Compound	System	Functional	Remark	Electronic reaction energy [eV]	Reaction free energy with each gas at 1 bar (200 °C) [eV]	Reaction free energy with each gas at 1 bar (300 °C) [eV]	Reaction free energy with each gas at 1 bar (400 °C) [eV]
reaction Rh(acac)(cod)(g) + 24 H2O(g) → Rh(s) + 13 CO2(g) + 67/2 H2(g)	acac: acetylacetonate, cod: 1,5-cyclooctadiene	RPBE//rev-vdW-DF2	this method missed its lab check, putting depositions too far uphill	10.58	-6.85	-9.23	-11.69
reaction MoCp(CO)2(NO)(g) + 2 HCHO(g) → Mo(s) + CO2(g) + 2 C2H2(g) + HCN(g) + 3 CO(g) + 2 H2(g)	-	optB88-vdW//rev-vdW-DF2	this method missed its lab check, putting depositions too far uphill	5.78	1.02	0.16	-0.70
reaction Ir(MeCp)(chd)(g) + 63/2 O3(g) → Ir(s) + 12 CO2(g) + 63/2 O2(g) + 15/2 H2O(g)	chd: 1,3-cyclohexadiene	optB88-vdW//rev-vdW-DF2	this method missed its lab check, putting depositions too far uphill	-109.21	-121.53	-124.22	-126.84
reaction Ru(cod)(CO)3(g) + 11 O2(g) → Ru(s) + 8 CO2(g) + 3 CO(g) + 6 H2O(g)	cod: 1,5-cyclooctadiene	optB88-vdW//rev-vdW-DF2	this method missed its lab check, putting depositions too far uphill	-43.13	-46.50	-47.20	-47.91
overall reaction MoCl₄(g) + 4 SiH₃N(CH₃)₂(g) = MoSi₂(s) + 4 HN(CH₃)₂(g) + 2 SiCl₂(g) + 4 H₂(g)	-	optB88-vdW//rev-vdW-DF2	this method missed its lab check, putting depositions too far uphill	0.13	-2.62	-3.19	-3.76